Within r²SCAN, an added nitrogen atom in amorphous Ti$_{37}$Al$_{27}$C$_{36}$ (in one cell, at the most stable site, with nearby atoms Al 1.92, Al 1.93, Ti 2.13, Ti 2.15, Ti 2.20 Å away) (remark: a learned potential made the glass) is found to have a Bader effective charge of N of -2.09 e, an estimated partial volume per N atom of 4.3 Å³ and a maximum host-atom displacement (Al atom) of 0.45 Å.